crystal	space group	case	method	result	observed
Zr₂GaSb₃	P4̄m2, tetragonal	-	r2SCAN meta-GGA	mean surface energy of the equilibrium shape 1.01 J/m²; share of the equilibrium shape on its main form of face 24 %; flatness of the equilibrium shape 1.31; elongation of the equilibrium shape 1; sphericity of the equilibrium shape 0.94; formation energy of a 5 nm particle -0.479 eV per atom	-
Y2Si3	Imm2	-	r2SCAN meta-GGA	bulk modulus 83 GPa	-
CsAsTeO₆	P312, trigonal	(101̄2) surface	r2SCAN meta-GGA	surface energy 0.49 J/m2	-
Sr₃Ga₃N₅	C2/c, monoclinic	-	r2SCAN meta-GGA	density 5.23 g/cm³; energy above competing phases 23 meV/atom; cohesive energy 4.19 eV/atom	Sr3Ga3N5 (triclinic, P-1): density 5.322 g/cm³ (X-ray density)
YTl₂	Cmmm, orthorhombic	(100) surface, slab: large	the study of adsorption in BEEF-vdW (on RPBE's structures)	spread of the adsorption energy of O over BEEF-vdW's ensemble 0.41 eV	-
Cd₄Te₃Se	I4̄2m, tetragonal	-	DD-r2SCANH with spin-orbit coupling	excess of the least direct gap over the band gap by DD-r2SCANH 0.00 eV	-
Mg₄CdSe₅	P3m1, trigonal	Cu_Mg	r2SCAN+rVV10, against HSE06's band edges	defect's donor level, below the conduction-band bottom 2.46 eV; defect's acceptor level, above the valence-band top 0.96 eV; defect's deepest level, from the nearer band edge 0.96 eV; peak of the defect's emission 1.50 eV; defect's classical barrier to capture 3.78 eV	-
LiNiBi₂	P3̄m1, trigonal	(0001) surface, non-spin-polarized	r2SCAN meta-GGA	work function 2.73 eV	-
Rb₂As₃	Fmmm, orthorhombic	-	r2SCAN+rVV10	volume 34.5 Å³/atom	-
Y₂SiSe	R3̄m, rhombohedral	-	r2SCAN+rVV10	energy of formation -1.53 eV/atom	-
Cd₁₂Zn₃GeS₁₆	I4̄3m, cubic	-	r2SCANh	volume 24.3 Å³/atom	-
cobalt metaphosphate	C2/c, monoclinic	-	r2SCAN+U+rVV10	largest atomic moment 2.63 μB; magnetisation 0.00 T; lead of parallel spins over the best other order -2 meV per magnetic atom	-
PbLa₃Te₂	Immm, orthorhombic	-	r2SCAN meta-GGA	adsorption energy of H by r2SCAN 0.16 eV; adsorption energy of Cl by r2SCAN -2.05 eV; adsorption energy of H less that of Cl by r2SCAN 2.21 eV	-
ScGeTe₃	R3̄, rhombohedral	-	HSE06 hybrid DFT	theoretical band gap 1.10 eV	-
CuSn2As3	Cc	-	r2SCAN meta-GGA	density 5.69 g/cm³; energy above competing phases -48 meV/atom; cohesive energy 3.27 eV/atom; states at Fermi level 0.01 per eV per atom	-
RbNaTe5	Cm	-	HSE06 hybrid DFT	theoretical least direct gap 0.71 eV	-
BaCaSi	Pnma	(100) surface	r2SCAN meta-GGA	surface energy 0.58 J/m2	-
Nb₅Sb₄	I4/m, tetragonal	(110) surface	RPBE	adsorption energy of H by RPBE 0.18 eV	-
Sr3In2(PO4)4	P21/c	(102) surface	r2SCAN meta-GGA	surface energy 0.91 J/m2	-
Te₂SeO₇	Pmn2₁, orthorhombic	-	HSE06 hybrid DFT	theoretical band gap 4.53 eV	-
defect chalcopyrite cadmium gallium telluride	-	-	G0W0 with spin-orbit coupling	theoretical band gap 2.00 eV	-
LaAsO4	I41/a	-	HSE06 hybrid DFT	net moment 0.00 μB/atom	-
In₇TiV₈O₃₂	C2/m, monoclinic	-	HSE06 hybrid DFT	volume 13.5 Å³/atom	-
Sr₂HfS₄	Pbam, orthorhombic	-	HSEsol	static permittivity 27.5	-
MgCd₃Te₄	Amm2, orthorhombic	-	r2SCAN+rVV10	flatness of the equilibrium shape 1	-
CdO	Fm-3m	-	r2SCANh	theoretical band gap 0.83 eV	optical gap 2.3 eV
Cu2SnTeS2	Cmc21	(100) surface	r2SCAN meta-GGA	surface energy 0.31 J/m2	-
Eu₂VO₄	I4/mmm, tetragonal	(211) surface	r2SCAN meta-GGA	work function 2.41 eV	-
B1 indium monoselenide	-	-	r2SCAN meta-GGA	density 6.39 g/cm³; energy above competing phases 134 meV/atom; cohesive energy 3.01 eV/atom; states at Fermi level 0.51 per eV per atom	InSe (phase not stated): density 5.55 g/cm³
roquesite (copper indium sulfide)	-	-	HSE06 hybrid DFT	theoretical least direct gap 1.29 eV; theoretical band gap with spin-orbit coupling 1.28 eV; density 4.68 g/cm³; energy above competing phases -80 meV/atom	band gap 1.53 eV (chalcopyrite), band gap 1.53 eV (bulk), density 4.75 g/cm³ (chalcopyrite)
SrCaYRuO₆	Pc, monoclinic	-	r2SCAN meta-GGA	free energy of adsorbed OH 1.02 eV; overpotential of oxygen evolution 0.49 V; free energy of the step from OH to O 1.18 eV; distance from 1.6 eV of the free energy of the step from OH to O 0.42 eV	-
sanmartinite (zinc tungstate)	-	(010) surface	r2SCAN+rVV10	semilocal electron affinity 4.10 eV; semilocal ionisation energy 7.36 eV	-